At the PBEsol ΔSCF on r²SCAN+rVV10 geometries level, a C atom (in C4H11O2Si; bonded to 2 H and 2 C) of the adsorbed product of the step O-Si(nPr)(OMe)2* + H2O → O-Si(nPr)(OH)(OMe)* + MeOH (earlier: Si(nPr)(OMe)3 binds at O-H and loses OMe as MeOH) on OH-terminated α-cristobalite SiO2(101) bearing 4.9 single Si–OH groups per square nanometer (adsorption density 0.61 nm⁻²) (remark: not checked against measurements; the product may have lower forms) shows a core-level C 1s binding-energy shift (relative to C bonded to 2 H and 2 C in gaseous Si(nPr)(OMe)3) of -0.23 eV.
At the PBEsol ΔSCF on r²SCAN+rVV10 geometries level, a C atom (bonded to 3 H and C) of intact adsorbed acetic acid on aminated (001) surface of monoclinic HfO2 with 3.8 bridging NH2 and 3.8 bridging OH groups per nm² (adsorption density 0.95 nm⁻²) (remark: not checked against measurements; the surface is metastable, as it has a lower form; at best metastable, as a reacted form is lower; a bond of the surface opens) shows a core-level C 1s binding-energy shift (relative to C bonded to 3 H and C in gaseous AcOH) of -1.89 eV.
At the PBEsol ΔSCF on r²SCAN+rVV10 geometries level, a C atom (bonded to 3 H and Si; one of 3 alike) of intact adsorbed SiMe3(OH) on unpassivated silicon (100) in the p(2×2) tilted-dimer structure (adsorption density 0.85 nm⁻²) (remark: not checked against measurements; at best metastable, as a reacted form is lower) shows a core-level C 1s binding-energy shift (relative to C bonded to 3 H and Si in gaseous SiMe3(OH)) of -0.19 eV.
At the RPBE ΔSCF on r²SCAN+rVV10 geometries level, a C atom (bonded to 3 H and In, and to Mo of the surface) of intact adsorbed InMe3 on bare Mo(110) slab (adsorption density 0.89 nm⁻²) (remark: not checked against measurements; partly dissociated, with a bond stretched by over 18%; at best metastable, as a reacted form is lower) shows a core-level C 1s binding-energy shift (relative to C bonded to 3 H and In in gaseous InMe3, after adding the adsorbate-free surface's work function) of -1.68 eV.
According to PBEsol ΔSCF on r²SCAN+rVV10 geometries, a C atom (in C2F3O2; bonded to 3 F and C) of the adsorbed product of the step OH* + CF3COOH → O2CCF3* + H2O on hydroxylated α-Al2O3(0001) (15.3 bridging OH/nm²) (adsorption density 0.73 nm⁻²) (remark: not checked against measurements; the product may have lower forms) has a core-level C 1s binding-energy shift (relative to C bonded to 3 F and C in gaseous CF3COOH) of -2.30 eV.
At the PBEsol ΔSCF on r²SCAN+rVV10 geometries level, a C atom (in C6H12; bonded to H and 2 C, and to Ru of the surface; C-C 1.49 to 1.53 Å, C-surface Ru 2.17 Å) of reacted 3-hexyne (turned into C6H11 (with H from the slab, on H and Ru)) on 1 ML H(fcc)/Ru(0001) (adsorption density 0.99 nm⁻²) (remark: not checked against measurements; other products may be lower) shows a core-level C 1s binding-energy shift (relative to C bonded to 2 C in gaseous hexyne, after adding the adsorbate-free surface's work function) of -1.55 eV.
According to PBEsol ΔSCF on r²SCAN+rVV10 geometries, a C atom (in C9H21O6Ti; bonded to H, O and 2 C; one of 2 alike) of the adsorbed product of the step O-Ti(OiPr)3* + O3 → O-Ti(OiPr)2(OCMe2-OOOH)* (earlier: Ti(OiPr)4 binds at O-H and loses OiPr as iPrOH) on hydroxylated anatase TiO2 (001) facet with 4.7 singly coordinated OH groups per nm² (adsorption density 0.78 nm⁻²) (remark: not checked against measurements; the real surface's full reconstruction is left out; the product may have lower forms) has a core-level C 1s binding-energy shift (relative to C bonded to H, O and 2 C in gaseous Ti(OiPr)4) of -0.60 eV.
According to RPBE ΔSCF on r²SCAN+rVV10 geometries, a C atom (in C2H6N; bonded to 3 H and N; one of 2 alike) of the adsorbed product of the step Hf(NMe2)4 → Hf(NMe2)3* + NMe2* on bare Ir(111) (coverage 0.98 per nm²) (remark: not checked against measurements; the product may have lower forms) has a core-level C 1s binding-energy shift (relative to C bonded to 3 H and N in gaseous Hf(NMe2)4, after adding the adsorbate-free surface's work function) of -0.48 eV.